Simulation summary

Q: What does HSE12s give for a palladium atom occupying a niobium lattice site (PdNb) in Nb1 S1 (space group #164) (substituted fraction x = 1/18)?
A: The density of states within about 0.4 eV of the Fermi level is 0.435 states/eV per atom.